DFT results

Task: estimate the r2SCAN result for a Ga atom (neighbours O at 1.84, 1.87 and 1.90 Å; nearest metal Ga at 3.07 Å; 1.71 Å from the defect) with the most spin in its sphere at an O vacancy holding one H (charge 0; as H on metal; the missing O was bonded to 3 Ga; nearest metals Ga at 1.7 Å, Ga at 1.9 Å, Ga at 2.5 Å, Ga at 3.3 Å and Ga at 3.3 Å) in amorphous Ga2O3 (remark: a learned potential made the glass; this form is never the stable one in HSE06).
Answer: s contribution to the local spin moment in the PAW sphere 0.201 electrons, np↑ − np↓ within the atomic PAW sphere 0.145 electrons and d spin density integrated over the atom's PAW sphere -0.004 electrons

Task: estimate the LAK on r2SCAN geometries result for a Ga atom (neighbours O at 1.83, 1.85, 1.85 and 1.85 Å; nearest metal In at 2.99 Å; 2.72 Å from the defect) at interstitial H (charge 0; as H on metal; nearest metals Zn at 1.9 Å, Ga at 2.7 Å, Ga at 3.0 Å, Ga at 3.2 Å and Zn at 3.4 Å) in amorphous In-Ga-Zn oxide (In:Ga:Zn = 1:2:1) (remark: a learned potential made the glass; the structure isn't a minimum in HSE06; this form is never the stable one in HSE06).
Answer: s contribution to the local spin moment in the PAW sphere -0.001 electrons, np↑ − np↓ within the atomic PAW sphere -0.002 electrons and d spin density integrated over the atom's PAW sphere 0.001 electrons

Task: estimate the r2SCAN result for a Zn atom (neighbours O at 1.95, 1.96, 1.96 and 2.13 Å; nearest metal Ga at 2.88 Å; 3.63 Å from the defect) at an O vacancy (charge +1; the missing O was bonded to 1 In, 2 Ga and 1 Zn; nearest metals Ga at 1.7 Å, Zn at 1.9 Å, In at 2.5 Å, Ga at 2.7 Å and Ga at 3.0 Å) in amorphous In-Ga-Zn oxide (In:Ga:Zn = 1:3:6) (remark: a learned potential made the glass; it may ionize in a larger cell; this form is never the stable one in HSE06).
Answer: s contribution to the local spin moment in the PAW sphere 0.007 electrons, np↑ − np↓ within the atomic PAW sphere 0.003 electrons and d spin density integrated over the atom's PAW sphere 0.000 electrons

Q: What does r2SCAN give for a Zn atom (neighbours O at 1.96, 1.97, 2.01 and 2.16 Å; nearest metal Zn at 2.86 Å; 5.07 Å from the defect) at an O vacancy holding two H (charge +1; as one H on metal and a hydroxyl; the missing O was bonded to 3 Ga; nearest metals Ga at 1.8 Å, Ga at 1.9 Å, Ga at 2.3 Å, Zn at 2.8 Å and Ga at 3.0 Å) in amorphous Ga-Zn mixed oxide with a molar Ga-to-Zn ratio of 5:1 (remark: a learned potential made the glass; this form is never the stable one in HSE06)?
A: The s contribution to the local spin moment in the PAW sphere is 0.004 electrons, the np↑ − np↓ within the atomic PAW sphere is 0.002 electrons and the d spin density integrated over the atom's PAW sphere is 0.001 electrons.

Q: What does LAK on r2SCAN geometries give for an In atom (neighbours O at 2.09, 2.11, 2.15 and 2.21 Å; nearest metal In at 3.15 Å; 2.01 Å from the defect) with the most spin in its sphere at an O vacancy holding one H (charge 0; as H on metal; the missing O was bonded to 2 In, 1 Ga and 1 Zn; nearest metals In at 2.0 Å, In at 2.1 Å, In at 2.5 Å, Zn at 2.6 Å and Ga at 3.2 Å) in amorphous indium gallium zinc oxide with an atomic ratio of In:Ga:Zn = 3:1:1 (remark: a learned potential made the glass; this form is never the stable one in HSE06)?
A: The s contribution to the local spin moment in the PAW sphere is 0.085 electrons, the np↑ − np↓ within the atomic PAW sphere is 0.070 electrons and the d spin density integrated over the atom's PAW sphere is 0.007 electrons.

Task: estimate the r2SCAN result for an In atom (neighbours O at 2.05, 2.07, 2.07 and 2.11 Å; nearest metal Zn at 2.94 Å; 3.15 Å from the defect) at interstitial H (charge 0; as H on metal; nearest metals Zn at 1.8 Å, Ga at 2.7 Å, Zn at 2.9 Å, In at 2.9 Å and In at 3.2 Å) in amorphous indium gallium zinc oxide with an atomic ratio of In:Ga:Zn = 1:1:2 (remark: a learned potential made the glass; the structure isn't a minimum in HSE06; this form is never the stable one in HSE06).
Answer: s contribution to the local spin moment in the PAW sphere -0.001 electrons, np↑ − np↓ within the atomic PAW sphere -0.001 electrons and d spin density integrated over the atom's PAW sphere 0.000 electrons

Task: estimate the LAK on r2SCAN geometries result for an In atom (neighbours O at 2.09, 2.13, 2.15, 2.20 and 2.22 Å; nearest metal Zn at 2.95 Å; 4.9 Å from the defect) at an O vacancy (charge +1; the missing O was bonded to 2 In and 2 Zn; nearest metals In at 2.0 Å, Zn at 2.1 Å, In at 2.2 Å, Zn at 2.9 Å and Zn at 3.5 Å) in amorphous In-Zn mixed oxide with a molar In-to-Zn ratio of 1:2 (remark: a learned potential made the glass; it may ionize in a larger cell; this form is never the stable one in HSE06).
Answer: s contribution to the local spin moment in the PAW sphere 0.003 electrons, np↑ − np↓ within the atomic PAW sphere 0.001 electrons and d spin density integrated over the atom's PAW sphere 0.000 electrons

Q: What does HSE06 on r2SCAN geometries give for an O atom (neighbours Ga at 1.82 Å (which has 3 O), Ga at 2.10 Å (5 O), In at 2.30 Å (5 O), In at 2.35 Å (6 O); 3.01 Å from the defect) at an O vacancy (charge +1; the missing O was bonded to 1 In and 2 Ga; nearest metals Ga at 1.8 Å, In at 2.1 Å, Ga at 2.6 Å, Ga at 3.4 Å and Ga at 3.7 Å) in amorphous In-Ga-Zn oxide (In:Ga:Zn = 2:3:1) (remark: a learned potential made the glass; this form is never the stable one in HSE06)?
A: The s contribution to the local spin moment in the PAW sphere is 0.005 electrons and the np↑ − np↓ within the atomic PAW sphere is 0.049 electrons.

Task: estimate the r2SCAN result for a Ga atom (neighbours O at 1.83, 1.88, 2.03 and 2.20 Å; nearest metal Ga at 2.74 Å; 1.86 Å from the defect) at an O vacancy (charge +1; the missing O was bonded to 3 Ga; nearest metals Ga at 1.6 Å, Ga at 1.9 Å, Ga at 2.1 Å, Zn at 3.2 Å and Ga at 3.2 Å) in amorphous Ga-Zn mixed oxide with a molar Ga-to-Zn ratio of 2:1 (remark: a learned potential made the glass; this form is never the stable one in HSE06).
Answer: s contribution to the local spin moment in the PAW sphere 0.072 electrons, np↑ − np↓ within the atomic PAW sphere 0.065 electrons and d spin density integrated over the atom's PAW sphere 0.008 electrons

Q: What does LAK on r2SCAN geometries give for an O atom (neighbours Ga at 1.86 Å (which has 4 O), Ga at 1.88 Å (5 O), In at 2.14 Å (5 O); 2.71 Å from the defect) at an O vacancy (charge +1; the missing O was bonded to 2 In and 1 Ga; nearest metals Ga at 1.7 Å, In at 2.0 Å, In at 2.3 Å, Ga at 3.4 Å and Ga at 3.4 Å) in amorphous In-Ga mixed oxide with a molar In-to-Ga ratio of 1:2 (remark: a learned potential made the glass; this form is never the stable one in HSE06)?
A: The s contribution to the local spin moment in the PAW sphere is 0.006 electrons and the np↑ − np↓ within the atomic PAW sphere is 0.041 electrons.

Task: estimate the LAK on r2SCAN geometries result for an In atom (neighbours O at 2.03, 2.08, 2.09, 2.25 and 2.49 Å; nearest metal Ga at 3.23 Å; 4.23 Å from the defect) at an O vacancy (charge +1; the missing O was bonded to 1 In, 2 Ga and 1 Zn; nearest metals Ga at 1.8 Å, Zn at 2.1 Å, In at 2.3 Å, Ga at 2.3 Å and Ga at 3.4 Å) in InGaZnO₄ in the amorphous phase (remark: a learned potential made the glass; it may ionize in a larger cell; this form is never the stable one in HSE06).
Answer: s contribution to the local spin moment in the PAW sphere 0.008 electrons, np↑ − np↓ within the atomic PAW sphere 0.004 electrons and d spin density integrated over the atom's PAW sphere 0.000 electrons

Q: What does HSE06 on r2SCAN geometries give for an In atom (neighbours O at 2.07, 2.16, 2.26, 2.29 and 2.60 Å; nearest metal Zn at 2.97 Å; 1.76 Å from the defect) with the most spin in its sphere at an O vacancy (charge +1; the missing O was bonded to 2 In and 2 Zn; nearest metals In at 1.8 Å, Zn at 1.8 Å, Zn at 2.4 Å, In at 2.4 Å and Zn at 3.7 Å) in amorphous indium gallium zinc oxide with an atomic ratio of In:Ga:Zn = 2:1:3 (remark: a learned potential made the glass; it may ionize in a larger cell; this form is never the stable one in HSE06)?
A: The s contribution to the local spin moment in the PAW sphere is 0.127 electrons, the np↑ − np↓ within the atomic PAW sphere is 0.078 electrons and the d spin density integrated over the atom's PAW sphere is 0.007 electrons.

Task: estimate the r2SCAN result for a Ga atom (neighbours O at 1.81, 1.84, 1.87 and 1.89 Å; nearest metal Zn at 2.84 Å; 4.74 Å from the defect) at an O vacancy (charge +1; the missing O was bonded to 1 Ga and 2 Zn; nearest metals Zn at 1.5 Å, Zn at 1.8 Å, Ga at 2.9 Å, Zn at 3.0 Å and Zn at 3.5 Å) in amorphous Ga-Zn mixed oxide with a molar Ga-to-Zn ratio of 1:5 (remark: a learned potential made the glass; it may ionize in a larger cell; this form is never the stable one in HSE06).
Answer: s contribution to the local spin moment in the PAW sphere 0.004 electrons, np↑ − np↓ within the atomic PAW sphere 0.003 electrons and d spin density integrated over the atom's PAW sphere 0.000 electrons

Q: What does LAK on r2SCAN geometries give for a Ga atom (neighbours O at 1.86, 1.87, 1.87 and 1.88 Å; nearest metal Ga at 3.04 Å; 2.17 Å from the defect) at an O vacancy holding one H (charge 0; as H on metal; the missing O was bonded to 3 Ga; nearest metals Ga at 1.7 Å, Ga at 1.9 Å, Ga at 2.2 Å, In at 3.1 Å and Ga at 3.4 Å) in amorphous In-Ga mixed oxide with a molar In-to-Ga ratio of 1:5 (remark: a learned potential made the glass; this form is never the stable one in HSE06)?
A: The s contribution to the local spin moment in the PAW sphere is 0.001 electrons, the np↑ − np↓ within the atomic PAW sphere is -0.002 electrons and the d spin density integrated over the atom's PAW sphere is -0.001 electrons.

Q: What does HSE06 on r2SCAN geometries give for an In atom (neighbours O at 2.03, 2.12, 2.20, 2.22 and 2.25 Å; nearest metal Zn at 3.14 Å; 2.03 Å from the defect) at an O vacancy holding one H (charge 0; as H on metal; the missing O was bonded to 2 In, 1 Ga and 1 Zn; nearest metals In at 2.0 Å, In at 2.0 Å, In at 2.6 Å, In at 3.3 Å and Ga at 3.5 Å) in amorphous indium gallium zinc oxide with an atomic ratio of In:Ga:Zn = 5:1:3 (remark: a learned potential made the glass; the structure isn't a minimum in HSE06; it may ionize in a larger cell; this form is never the stable one in HSE06)?
A: The s contribution to the local spin moment in the PAW sphere is 0.036 electrons, the np↑ − np↓ within the atomic PAW sphere is 0.027 electrons and the d spin density integrated over the atom's PAW sphere is 0.010 electrons.

Task: estimate the r2SCAN result for an In atom (neighbours O at 2.06, 2.06, 2.20, 2.22, 2.37 and 2.58 Å; nearest metal Ga at 3.05 Å; 4.5 Å from the defect) at an O vacancy (charge +1; the missing O was bonded to 3 In and 1 Ga; nearest metals Ga at 1.7 Å, In at 1.9 Å, In at 2.4 Å, In at 3.2 Å and Ga at 3.4 Å) in amorphous In-Ga mixed oxide with a molar In-to-Ga ratio of 3:1 (remark: a learned potential made the glass; it may ionize in a larger cell; this form is never the stable one in HSE06).
Answer: s contribution to the local spin moment in the PAW sphere 0.006 electrons, np↑ − np↓ within the atomic PAW sphere 0.003 electrons and d spin density integrated over the atom's PAW sphere 0.002 electrons